DFT results

crystal	space group	theory	result
trigonal Ti₃Fe₈Al	P3m1	r2SCAN	Ti 3d PDOS per atom integrated over occupied states 2.9; mean energy of the filled titanium 3d states measured from the Fermi level -1.98 eV; Fe 3d PDOS per atom integrated over occupied states 6.8; mean energy of the filled iron 3d states measured from the Fermi level -2.53 eV; Al 3p PDOS per atom integrated over occupied states 2.7; mean energy of the filled aluminum 3p states measured from the Fermi level -3.54 eV
monoclinic LiMnI₃	C2/m	r²SCAN+U+rVV10	unsigned quadrupole coupling constant (QCC) of Mn 8.44 MHz; highest Mn NQR frequency 2.52 MHz